Calculations on OsAlBa2O6 in Fm-3m with r²SCAN shifted to the HSE06 gap yield a static index of refraction (electronic only) of 2.30, an electronic dielectric constant of 5.27, a 589 nm refractive index of 2.50, a photon energy hν at the 1 per micron onset of direct absorption of 2.67 eV, a calculated absorption onset energy minus bandgap of 0.79 eV and a photon energy hν at the 10 per micron onset of direct absorption of 2.75 eV. Calculations on RuTh in Cmcm with r²SCAN yield a stiffness matrix element C11 of 214 GPa, a stiffness matrix element C12 of 83.0 GPa, a stiffness matrix element C13 of 107 GPa, a stiffness matrix element C22 of 133 GPa, a stiffness matrix element C23 of 96.7 GPa and a stiffness matrix element C33 of 194 GPa. With r²SCAN, we obtain for SmAlGe in I41md a (ρλ)_max (worst transport axis) of 286 ×10⁻¹⁶ Ω m². Calculations on Co4AgGa5 in P4/mmm with r²SCAN yield an unscreened Drude ħω_p of 4.39 eV, a minimum Drude plasma frequency over polarization directions of 2.86 eV, a lowest plasmon frequency of 16.44 eV, a quasi-static Q_LSPR (−ε_1/ε_2) at 633 nm of 0.03, a solar-weighted absorptance of an optically thick sample of 45 % and a T_vis of a 10 nm film of 30 %. With r²SCAN, we obtain for ordered Sr0.5Ca0.5Sn in Pmc21 a NN Sn–Sn separation of 2.92 Å, a minimum Sr–Sn interatomic distance of 3.32 Å and a minimum Ca–Sn interatomic distance of 3.37 Å. Calculations on PuS2O9 in P-1 with r²SCAN yield an electron effective mass m_n* (density of states) of 26 mₑ, a N_C (300 K) of 3.4e+21 cm^-3, an energy separation to the next conduction band of the same spin of 0.08 eV, a hole effective mass m_h* of 32 mₑ, a hole DOS effective mass of 15 mₑ and a 300 K effective density of valence-band states N_V of 1.4e+21 cm^-3. With r²SCAN, we obtain for Pd9Fe2Sb in P4/mmm a largest spin magnetic moment in an atom-centered sphere of 3.62 μ_B. With r²SCAN+rVV10 shifted to the HSE06 gap, we obtain for MgTlTeI in P3m1 a static index of refraction (electronic only) of 2.43, an electronic dielectric constant of 5.89, a 589 nm refractive index of 2.64, a static electronic birefringence of 0.091, a birefringence value (Δn) at λ = 589 nm of 0.113 and a photon energy hν at the 1 per micron onset of direct absorption of 3.06 eV. Calculations on monoclinic MnSO3·3H2O with r²SCAN+U+rVV10 yield a d ln μ/d ln V of the magnetic moment μ of 0.01 and a K of 48.5 GPa. Calculations on Fe2Co2Ni in I4/mmm with r²SCAN yield a calculated band gap E_g of 0.00 eV. Calculations on FePd3Cu in Cmcm with r²SCAN yield a stiffness matrix element C11 of 240 GPa, a stiffness matrix element C12 of 163 GPa, a stiffness matrix element C13 of 130 GPa, a stiffness matrix element C22 of 215 GPa, a stiffness matrix element C23 of 164 GPa and a stiffness matrix element C33 of 238 GPa. With r²SCAN, we obtain for VUSe3 in Pnma an electric field gradient (EFG) V_zz at vanadium nuclei of 1.57 ×10²¹ V/m², an electric field gradient asymmetry η at the vanadium nucleus of 0.81, a magnitude of the V quadrupole coupling constant of 1.97 MHz and a V NQR frequency ν_NQR (highest line) of 0.393 MHz. Calculations on InZnMg6 in P-6m2 with r²SCAN yield a NN Mg–Mg separation of 3.03 Å, a minimum Mg–Zn interatomic distance of 3.05 Å and a minimum Mg–In interatomic distance of 3.08 Å. Calculations on HfNiIrPt in Pmmm with r²SCAN yield a minimum Hf–Ir interatomic distance of 2.72 Å and a minimum Ni–Pt interatomic distance of 2.72 Å. Calculations on C15H13N3 in P-1 with r²SCAN+rVV10 yield a formation energy relative to the convex hull of 193 meV per atom, a cohesive energy of 5.16 eV atom⁻¹ and a density of 1.35 g cm⁻³. Calculations on Bi5Au2Sr4 in P2/m with r²SCAN+rVV10 yield a T_vis of a 10 nm film of 36 %, an energy width ΔE of the hyperbolic window of 0.00 eV and an average interband contribution to Im(ε) in the 800–2500 nm range of 28. With HSE06, we obtain for Nb3TiO2Cl7 in C2/c a calculated band gap E_g of 1.78 eV. With r²SCAN, we obtain for the 193Ir Mössbauer spectrum of Au3IrMg4 in P4/mmm an Ir isomer shift relative to Ir metal of -0.34 mm/s. With r²SCAN+rVV10, we obtain for PuI2F4 in P-1 a formation energy from the elements of -2.70 eV atom⁻¹. Calculations on La2InSb in Cmcm with r²SCAN+rVV10 yield a plasma energy of 1.96 eV, an rms Fermi velocity ⟨v_F²⟩^(1/2) of 3.46 ×10⁵ m/s, an electrical resistivity times electron MFP of 46.6 ×10⁻¹⁶ Ω m², a minimum unscreened plasma frequency of 0.70 eV, a plasma frequency along the direction where it is highest of 2.37 eV and a ρ_0λ along the best axis of 32.5 ×10⁻¹⁶ Ω m². Calculations on ScNiSr3O6 in C2/c with r²SCAN+U yield an electric field gradient (EFG) V_zz at nickel nuclei of -6.63 ×10²¹ V/m², an electric field gradient asymmetry η at the nickel nucleus of 0.36, a magnitude of the Ni quadrupole coupling constant of 26.0 MHz, a Ni NQR frequency ν_NQR (highest line) of 13.3 MHz, an electric field gradient (EFG) V_zz at scandium nuclei of -6.25 ×10²¹ V/m² and an electric field gradient asymmetry η at the scandium nucleus of 0.22. Calculations on orthorhombic NH4MnF3 with r²SCAN+U yield a 2p-projected electron count per N site in the occupied bands of 4.2, a N 2p-band center vs. VBM (occupied states) of -7.99 eV, a 1s-projected electron count per H site in the occupied bands of 0.4, a H 1s-band center vs. VBM (occupied states) of -8.07 eV, a 3d-projected electron count per Mn site in the occupied bands of 5.1 and a Mn 3d-band center vs. VBM (occupied states) of -1.57 eV. With r²SCAN, we obtain for Ca2Ni3Rh in R-3m a stiffness matrix element C11 of 174 GPa, a stiffness matrix element C12 of 72.7 GPa, a stiffness matrix element C13 of 78.2 GPa, a stiffness matrix element C33 of 192 GPa, a stiffness matrix element C44 of 50.5 GPa and a stiffness matrix element C14 of 10.6 GPa. Calculations on NiScP in P21/m with r²SCAN yield a mean net atomic charge of Sc from Bader analysis of 1.57 e, a mean net atomic charge of Ni from Bader analysis of -0.20 e and a mean net atomic charge of P from Bader analysis of -1.36 e. Calculations on C21H15NO8 in P1 with r²SCAN+rVV10 yield an a-axis hole mass m_h,a of 0.89 mₑ and a hole effective mass m_h* at 2° from the b* axis of 14 mₑ. Calculations on C5H5Br5 in P21/c with r²SCAN+rVV10 yield a splitting of the top two valence bands of 0.00 eV. With r²SCAN+U+rVV10, we obtain for PuCu2Br6 in P21/c a total magnetic moment per atom of 0.44 μ_B/atom. With r²SCAN+rVV10, we obtain for C12H14Cl2N2OSZn in P-1 an electron effective mass m_n* (density of states) of 10 mₑ, a N_C (300 K) of 8e+20 cm^-3, an energy separation to the next conduction band of 0.00 eV, a hole effective mass m_h* of 14 mₑ, a hole DOS effective mass of 8.4 mₑ and a 300 K effective density of valence-band states N_V of 6.2e+20 cm^-3. Calculations on ScY3Sb4 in Cmmm with r²SCAN+rVV10 yield an optical absorption per unit volume of a small spherical particle in water between 400 and 700 nm of 13 μm²/μm³ and an optical absorption per unit volume of a small spherical particle in water between 700 and 1350 nm of 4.5 μm²/μm³. With r²SCAN, we obtain for PtY2As2 in P63mc a real part of the relative permittivity at 633 nm of 5.2 and an imaginary part of the dielectric function at 633 nm of 14. Calculations on Ba2BiZrO6 in P-1 with r²SCAN yield a total DOS at the Fermi energy calculated with SOC of 0.25 per eV per atom. Calculations on AgAuBi in P4/nmm with r²SCAN yield a reflectivity (450 nm) of 70 %, a reflectivity (550 nm) of 71 %, a reflectivity (633 nm) of 77 % and a reflectivity (650 nm) of 79 %.